Computed values

a CuGeAsTe(0001) slab (R3m, rhombohedral) was studied in r2SCAN+rVV10, where its surface energy equals 0.6 J/m2.
Within r2SCAN, a neutral Sc vacancy in Sc11Ge10 (I4/mmm) (Sc-rich) is found to have a formation energy of 2.5 eV.